DFT results

A neutral Co-on-Ru antisite in VRuCoNi (Pmmm) (32-atom cell, from the pure elements) was studied in r2SCAN meta-GGA (remark: doubtful), where its formation energy equals 0.18 eV.

The v_{Gd}× defect in C14 Laves phase GdOs₂ (supercell of 36 atoms, under gadolinium-rich conditions) was studied in PET-OMat-S (machine-learned potential), where its formation energy equals 3.49 eV.